| crystal | space group | method | result |
|---|---|---|---|
| thallium iron oxide TlFeO2 | Ima2 | r2SCAN+U | ΔEf -1.35 eV per atom |
| sodium lutetium fluoride NaLuF4 | P3 | HSE06 | ΔEf -3.79 eV per atom |
| Hf2TcOs | Fm-3m | r²SCAN | magnetic moment 0.00 μB/atom |
| Ti4Mn3Cu | Im-3m | r²SCAN | crystal density 6.30 g/cm³; formation energy ΔEcp relative to the most competing phases 41 meV per atom; atomisation energy per atom 4.13 eV per atom; density of states at the Fermi level 1.07 per eV per atom |
| hafnium niobium oxide Hf4Nb2O13 | Ima2 | r2SCANh | magnetic moment 0.00 μB/atom |
| lanthanum gallium silicide LaGa2Si2 | R-3m | r²SCAN | modulus of rigidity (G) 37 GPa; Young's modulus 93 GPa |
| RbP3O8 | P-3 | diffusion Monte Carlo on cohesion (with LDA's fixed nodes) | atomisation energy per atom calculated with diffusion QMC 5.03 eV per atom |
| Ca2Ir2Si | C2/c | PBE | ΔEf -0.72 eV per atom |